First-principles data

Calculations on SnNi2Er4Tm (I4/mcm, #140) with PBE yield a volume of 23.8 A^3/atom. With PET-OMat-S (machine-learned potential), we obtain for AlGaSb2 (R3m, #160) (-4.5% uniaxial strain along [11-20]) a volume of 29.4 A^3/atom. With PBE+D3(BJ), we obtain for InBiSTe2 (R3m, #160) a volume of 28.7 A^3/atom. With r2SCAN, we obtain for AlNbO4 (P-4m2) a volume of 9.8 A^3/atom.